Calculated properties

Crystal & Space group & Theory & Result & experiment \\
\hline
tetragonal LaVO4 & - & r2SCAN meta-GGA & hole polaron level above the VBM 1.05 eV; self-trapping energy E_ST of a hole 0.40 eV & - \\
LiReO4 & I41cd & r2SCAN meta-GGA & E_form -1.99 eV atom⁻¹ & LiReO4 (phase not stated): formation enthalpy = -253.4 kcal/mol (298 K) \\